Computed values

* F-terminated monoclinic HfO₂(001) (7.6 bridging F/nm²), surface Hf atom (bonded to 4 O and 2 F, and to F of the adsorbate; 1.0 Å below the adsorbate-free surface's top heavy atom) beside reacted ClF3 (split into ClF2 (on O) and F (on Hf)), at a coverage of 0.95/nm²: HSE06 ΔSCF on r2SCAN+rVV10 geometries (remark: its lab check passed, but had no case like this; one of several forms of this termination; the surface is metastable, as it has a lower form; its calibration, in a metal, may not carry over; other products may be lower; less sure for a transition metal in a compound) core-level Hf 4f7/2 binding energy (from the vacuum level of the adsorbate-free surface, calibrated to one measured line) 23.00 eV
* antipolar Pbca-ZrO₂ with 6.25% of the host cations replaced by germanium and 6.25% by tin, relaxed lattice parameters and positions (zero stress), one Zr₂₈Ge₂Sn₂O₆₄ SQS, no configurational averaging: r2SCAN+rVV10 effective coordination number of O 3.3, mean bond length of O 2.126 Å
* a-In–Ga–Zn–O with cation ratio In:Ga:Zn = 4:1:1, In atom (bonded to 5 O; 3.14 Å from the defect) at an O vacancy (charge 0; the missing O was bonded to 3 In; nearest metals In at 1.7 Å, In at 2.1 Å, In at 2.5 Å, In at 3.1 Å and In at 3.1 Å): r2SCAN (remark: not checked against measurements; a learned potential made the glass; it may ionize in a larger cell; with the core hole its sign may differ) initial-state In 1s binding-energy shift (relative to its element's mean in the defect-free film) 0.00 eV, initial-state In 1s binding-energy shift (relative to the same atom without the defect) 0.19 eV
* galena (PbS) (Fm-3m), Bi on Pb's site: DD-RSH-CAM distance from the Bi atom to its nearest neighbour, S (charge +1) 2.81 Å, displacement of the Bi atom from the lattice site (charge +1) 0.01 Å
* amorphous Na2Si2O5, reaction Na-O + H2 → Na-H + H-O of one molecule with one Na-O bond, at one 2.23 Å bond picked as typical, with the attacked Na bonded to 5 O, and the leaving O to 1 Si and 3 Na at angles of 97°, 97° and 134° to the bond: r2SCAN on r2SCAN+rVV10 geometries (remark: the same calculation in r2SCAN+rVV10 missed its lab check on reaction energies; a learned potential made the glass; other bonds change too; the search is unsure in glasses with a metal; the attacked bond doesn't fully break) reaction energy (from the free gas and the empty glass, negative if favourable) 1.76 eV
* C (Fd-3m), O on C's site next to O on C's site, charge +1, spin 1/2, about Cs symmetry, nucleus: C with 4 C at 1.54 to 1.55 Å, 2.51 Å from the atom with the most spin, mean of 2 alike: HSE06 principal ¹³C hyperfine value (smallest in size) 12.0 MHz, principal ¹³C hyperfine value (middle in size) 12.6 MHz, principal ¹³C hyperfine value (largest in size) 16.5 MHz, core-polarization part of the isotropic ¹³C hyperfine coupling -0.90 MHz
* O-substituted InN (P63mc, N-site dopant fraction 6.25%, dopant concentration 2.0×10²¹ cm⁻³), periodic charge-neutral doping, pristine r2SCAN lattice constants, SOC not included: LAK on r2SCAN geometries (remark: not checked against measurements) Fermi level above the conduction band edge (undoped host with as many electrons in jellium) 2.031 eV
* cubic tantalum monocarbide, Li dopant on a Ta site (Li_{Ta}): RPBE (remark: not checked against measurements) isotropic principal value of the elastic dipole (positive if it expands the crystal) -3.5 eV